Simulation summary

crystal & symmetry & case & method & remark & result \\
\hline
tetragonal diplatinum silicide (Pt$_2$Si) & No. 139 & +3.6% [100] uniaxial strain & CHGNet 0.3.0 (machine-learned potential) & doubtful & strain energy E$_s$ 4.997 meV atom⁻¹; axial stress under uniaxial loading (tensile positive) 2.886 GPa \\
cubic manganese nickel nitride (Mn$_3$NiN) & No. 221 & +1.5% [001] uniaxial strain & SevenNet-l3i5 (machine-learned potential) & - & strain energy E$_s$ 0.633 meV atom⁻¹; axial stress under uniaxial loading (tensile positive) 1.006 GPa \\
Sn4S5Se3 & P3m1 & +0.8% biaxial strain in the (0001) plane & MACE-MPA-0+D3(BJ) (machine-learned potential) & - & strain energy E$_s$ 1.356 meV atom⁻¹; average of the two in-plane principal stresses (tension taken as positive) 1.129 GPa \\
K3TaNb2O9 & Cm & +1% biaxial strain in the (100) plane & DFT (PBEsol) & - & strain energy E$_s$ 1.877 meV atom⁻¹; average of the two in-plane principal stresses (tension taken as positive) 2.551 GPa \\
orthorhombic germanium dioxide (GeO$_2$) & No. 20 & under biaxial strain of -2% in the (001) plane & PET-MAD-S 1.6 (machine-learned potential) & - & strain energy E$_s$ 2.843 meV atom⁻¹; average of the two in-plane principal stresses (tension taken as positive) -1.429 GPa \\
monoclinic HfWO$_4$ (hafnium tungsten oxide) & No. 7 & +2.25% shear deformation between [001] and [010] & DFT (PBEsol) & - & strain energy E$_s$ 2.211 meV atom⁻¹; shearing stress 2.915 GPa \\
wurtzite GaP & P63mc & +0.75% biaxial strain in the (0001) plane & GFN1-xTB (tight binding) & - & strain energy E$_s$ 1.207 meV atom⁻¹; average of the two in-plane principal stresses (tension taken as positive) 1.134 GPa \\
trigonal ordered MoS$_{0.25}$Se$_{0.25}$Te$_{1.5}$ & No. 156 & under biaxial strain of +1% in the (10$\bar{1}$0) plane & rev-vdW-DF2 & - & strain energy E$_s$ 1.238 meV atom⁻¹; average of the two in-plane principal stresses (tension taken as positive) 0.923 GPa \\
GeSi2O6 & C222 & -3% biaxial strain in the (001) plane & MACE-MPA-0+D3(BJ) (machine-learned potential) & - & strain energy E$_s$ 9.459 meV atom⁻¹; average of the two in-plane principal stresses (tension taken as positive) -3.405 GPa \\
monoclinic GeN$_4$Si$_2$ & No. 11 & +0.8% [010] uniaxial strain & GFN1-xTB (tight binding) & - & strain energy E$_s$ 0.657 meV atom⁻¹; axial stress under uniaxial loading (tensile positive) 2.361 GPa \\
GeSiO4 & P-421m & +1.5% uniaxial strain along [001], other dimensions held & rigid-ion Morse (force field) & - & strain energy E$_s$ 3.531 meV atom⁻¹; axial stress under uniaxial loading (tensile positive) 8.336 GPa \\
orthorhombic PtNiSi$_2$ (platinum nickel silicide) & No. 26 & -1% [010] uniaxial strain & WC & doubtful: it includes the strain energy of another functional's geometry & strain energy E$_s$ -0.653 meV atom⁻¹ \\
YSc4N5 & Immm & +1.6% biaxial strain in the (001) plane & PET-OMAD-S+D3(BJ) (machine-learned potential) & - & strain energy E$_s$ 8.467 meV atom⁻¹; average of the two in-plane principal stresses (tension taken as positive) 7.085 GPa \\
rutile (titanium dioxide) & - & +4.5% uniaxial deformation along [110], cell otherwise fixed & DFT (PBEsol) & - & strain energy E$_s$ 25.91 meV atom⁻¹; axial stress under uniaxial loading (tensile positive) 17.06 GPa \\
orthorhombic W$_2$MoN$_3$ (tungsten molybdenum nitride) & No. 44 & under biaxial strain of +2.4% in the (001) plane & SevenNet-0 (machine-learned potential) & - & strain energy E$_s$ 18.41 meV atom⁻¹; average of the two in-plane principal stresses (tension taken as positive) 11.21 GPa \\
hexagonal tungsten disulfide (WS$_2$) & No. 194 & (0001)-plane biaxial strain: +3.6%, cell clamped out of plane & optB88-vdW & - & strain energy E$_s$ 41.19 meV atom⁻¹; average of the two in-plane principal stresses (tension taken as positive) 9.243 GPa \\
trigonal ordered Ga$_{0.5}$Al$_{0.5}$Sb & No. 156 & -0.75% [11$\bar{2}$0] uniaxial strain & PET-MAD-S 1.6 (machine-learned potential) & - & strain energy E$_s$ 0.389 meV atom⁻¹; axial stress under uniaxial loading (tensile positive) -0.580 GPa \\
hexagonal CGe$_3$ & No. 186 & under biaxial strain of +2.25% in the (0001) plane & MACE-MPA-0 (machine-learned potential) & - & strain energy E$_s$ 9.564 meV atom⁻¹; average of the two in-plane principal stresses (tension taken as positive) 3.914 GPa \\
trigonal Ga$_3$N$_2$Sb & No. 156 & under biaxial strain of +1.5% in the (0001) plane & r²SCAN+rVV10 & - & strain energy E$_s$ 5.843 meV atom⁻¹; average of the two in-plane principal stresses (tension taken as positive) 3.840 GPa \\
HfZrCl8 & P2 & +1.5% biaxial strain in the (001) plane & PBE+D3(BJ) & - & strain energy E$_s$ 0.815 meV atom⁻¹; average of the two in-plane principal stresses (tension taken as positive) 0.462 GPa \\
Fe2GaP & P21 & +1.5% biaxial strain in the (001) plane & PET-OMat-S (machine-learned potential) & - & strain energy E$_s$ 3.701 meV atom⁻¹; average of the two in-plane principal stresses (tension taken as positive) 3.206 GPa \\
Ti4WC5 & R-3m & +2% uniaxial strain along [0001], other dimensions held & SevenNet-0 (machine-learned potential) & - & strain energy E$_s$ 4.970 meV atom⁻¹; axial stress under uniaxial loading (tensile positive) 7.598 GPa \\
trigonal InAl$_2$As$_3$ (indium aluminum arsenide) & No. 156 & (0001)-plane biaxial strain: -3%, cell clamped out of plane & revPBE+D3(BJ) & - & strain energy E$_s$ 24.49 meV atom⁻¹; average of the two in-plane principal stresses (tension taken as positive) -5.643 GPa \\
orthorhombic NbWMoSi$_6$ (niobium tungsten molybdenum silicide) & No. 42 & under biaxial strain of -2.4% in the (001) plane & r2SCAN meta-GGA & doubtful & strain energy E$_s$ 30.39 meV atom⁻¹ \\
ThCr2Si2-type As$_2$LaPd$_2$ & - & under biaxial strain of +3% in the (001) plane & PET-MAD-S 1.6 (machine-learned potential) & - & strain energy E$_s$ 14.97 meV atom⁻¹; average of the two in-plane principal stresses (tension taken as positive) 3.832 GPa \\
hexagonal ordered GaTe$_{0.5}$Se$_{0.5}$ & No. 187 & (0001)-plane biaxial strain: +2.4%, cell clamped out of plane & PBE+D3(BJ) & - & strain energy E$_s$ 8.943 meV atom⁻¹; average of the two in-plane principal stresses (tension taken as positive) 2.107 GPa \\
Bi3SbTe6 & - & sheet, +1.2% uniaxial strain along a shortest lattice vector & CHGNet 0.3.0 (machine-learned potential) & - & strain energy E$_s$ 0.166 meV atom⁻¹; uniaxial stress (tension positive) 0.132 N/m \\
Ni3Ag3Sn2 & Pm & +2% biaxial strain in the (001) plane & PET-OMat-S (machine-learned potential) & - & strain energy E$_s$ 5.394 meV atom⁻¹; average of the two in-plane principal stresses (tension taken as positive) 2.333 GPa \\
monoclinic N$_2$O$_3$Ti$_3$ & No. 8 & (010)-plane biaxial strain: +1%, cell clamped out of plane & PET-OMAD-S (machine-learned potential) & - & strain energy E$_s$ 2.759 meV atom⁻¹; average of the two in-plane principal stresses (tension taken as positive) 3.933 GPa \\
Pb8S7Se & P2/m & +0.75% biaxial strain in the (001) plane & DFT (PBEsol) & - & strain energy E$_s$ 0.698 meV atom⁻¹; average of the two in-plane principal stresses (tension taken as positive) 0.603 GPa \\
trigonal ordered Mg$_{0.5}$Zn$_{0.5}$O & No. 156 & -2.4% [11$\bar{2}$0] uniaxial strain & rigid-ion Morse (force field) & - & strain energy E$_s$ 2.084 meV atom⁻¹; axial stress under uniaxial loading (tensile positive) -2.396 GPa \\
SiO2 & P1 & +2% biaxial strain in the (001) plane, other dimensions held & PET-MAD-S 1.6 (machine-learned potential) & - & strain energy E$_s$ 6.208 meV atom⁻¹; average of the two in-plane principal stresses (tension taken as positive) 2.890 GPa \\